| Compound | System | Theory | Remark | Result |
|---|---|---|---|---|
| V_O with added F near the a-HfO₂/a-SiO₂ interface | a-HfO₂ side of interface 1, d = 0.3 Å | DFT (r2SCAN) | one site in one model; a lower structure may be missing; not checked against measurements | binding energy versus interstitial F 4.8 Å into amorphous SiO₂, positive if bound, p-type limit with EF at the a-HfO₂ VBM 3.54 eV |
| V_O with added F near the a-Hf₀.₅Zr₀.₅O₂/a-SiO₂ interface | a-Hf₀.₅Zr₀.₅O₂ side of interface 1, d = 0.3 Å | hybrid DFT (HSE06) | one site in one model; includes a wider rearrangement of the stack; its depth differs with its charge; not checked against measurements | Eb (positive if bound) vs. interstitial F 4.8 Å into amorphous SiO₂, EF at the conduction band minimum of amorphous Hf₀.₅Zr₀.₅O₂ 2.00 eV |